Simulation summary

α-cristobalite SiO2(101) with 4.9 single silanols per nm², band of the Si-O stretch of OH bonded to Si (mixed with the motion of the slab's own bonds; one mode per cell) at the reacting site after the step O-HfCl3* + H2 → O-HfHCl2* + HCl (earlier: HfCl4 binds at O-H and loses Cl as HCl), 1.6 nm² cell by rev-vdW-DF2 (remark: the product may have lower forms) -> mean length of the stretching bonds 1.648 Å